{"formula": "Ni3Cu5In4", "sg": "P-3m1", "case": "(10-10) surface, 3.7 Å film", "xc": "r²SCAN+rVV10", "near-Fermi-level density of states (DOS, window half-width ≈ 0.2 eV) [states/eV per atom]": 0.351}
{"formula": "SnGe2 (110)", "sg": "Imma", "case": "8.0 Å film, hydrogen-capped", "xc": "vdW-DF3-opt2", "valence band maximum below the vacuum level [eV]": 4.9}
{"formula": "ordered Mg0.2Zn0.8O", "sg": "Immm", "measured": "Mg0.2Zn0.8O (alloy, wurtzite, P63mc): optical gap = 3.75 eV (film, 300 K, nominal composition, Mg fraction 0.1725 by EDX, Tauc plot of absorption)", "xc": "LC-ωPBE", "theoretical largest energy gap near the Fermi level [eV]": 8.537, "theoretical E_LUMO − E_HOMO [eV]": 8.537}
{"formula": "SnZr2 (100)", "sg": "Pnma", "case": "5.9 Å film", "xc": "PBEsol", "near-Fermi-level density of states (DOS, window half-width ≈ 0.2 eV) [states/eV per atom]": 1.229}
{"formula": "Ni5ZrB2 (100)", "sg": "Immm", "case": "5.1 Å film", "xc": "r²SCAN+SOC", "remark": "doubtful: it includes the strain energy of another functional's geometry", "surface energy per unit area [J m⁻²]": 2.7}
{"formula": "CaIrO3", "sg": "R-3", "case": "(0001) surface, 9.7 Å film", "xc": "r2SCAN", "valence band maximum below the vacuum level [eV]": 5.0}
{"formula": "gamma-AlTi", "case": "Ga_Al defect, 1 in 16", "xc": "LDA", "remark": "doubtful: it includes the strain energy of another functional's geometry", "substitution energy [eV]": -0.2}
{"formula": "In6PAsSb4", "sg": "P1", "case": "Te_Sb defect (site 3 of 4), 1 in 8", "xc": "r2SCAN", "theoretical E_LUMO − E_HOMO [eV]": 0.000}
{"formula": "Al9Ga13In2N15P9", "sg": "P31m", "case": "far pair", "xc": "OFR2", "near-Fermi-level density of states (DOS, window half-width ≈ 0.4 eV) [states/eV per atom]": 0.065}
{"formula": "SnPb2Mg2S5 (11-20)", "sg": "R3m", "case": "3.9 Å film", "xc": "HSE06", "electron affinity χ [eV]": 2.5}
{"formula": "MgPtAs", "sg": "F-43m", "case": "(110) surface, 8.6 Å film", "xc": "vdW-DF3-opt2", "near-Fermi-level density of states (DOS, window half-width ≈ 0.2 eV) [states/eV per atom]": 0.386}
{"formula": "PbSn4SeTe4", "sg": "I4/mmm", "xc": "PBEsol", "volume [A^3/atom]": 31}
{"formula": "Ti2Te3", "sg": "C2/m", "xc": "PET-OMAD-S (machine-learned potential)", "formation energy per atom [eV per atom]": -0.8}
{"formula": "In6Rh5 (001)", "sg": "Immm", "case": "20.3 Å film", "xc": "r2SCAN", "avg. NN distance rNN [Å]": 2.721, "vertical distance between the film's topmost and bottommost nuclei [Å]": 18.52, "smallest interatomic separation [Å]": 2.643}
{"formula": "Cu3NiO6", "sg": "Cmmm", "case": "H_O defect (4-fold site), 1 in 18", "xc": "r²SCAN+rVV10", "degree of spin polarisation around EF [%]": -19.71}
{"formula": "1T-VSe2", "case": "Pb_V defect, 25% Pb", "xc": "optPBE-vdW", "near-Fermi-level density of states (DOS, window half-width ≈ 0.4 eV) [states/eV per atom]": 0.672, "degree of spin polarisation around EF [%]": 37.09, "total spin magnetic moment of the cell [μB]": 3.403, "maximum local spin moment [μB]": 1.291}